When the (100) surface plane of GeN2OSi (P21) (film thickness 19.3 Å) is calculated with PBE, the surface energy is 1.60 J/m2.